Computed values

ScTiSbO₆ (space group P3̄1c) / r2SCAN meta-GGA / electron mass (in the ab plane) 1.4 m_e / electron mass (along c) 3.5 m_e
AgTeF₅ (space group C2/c) / r2SCAN meta-GGA / electron mass (along c) 0.17 m_e / electron mass (normal to the bc plane) 35 m_e
Cs₃YSc₂Se₆ (space group C2/m) / r2SCAN+rVV10 / electron mass (at 3° from the normal to the ab plane) 0.68 m_e / electron mass (across that direction) 0.51 m_e
Rb₂CoRh₂S₄ (space group Fmmm) / r2SCAN meta-GGA / electron mass (along a) 0.96 m_e / electron mass (along b) 4.1 m_e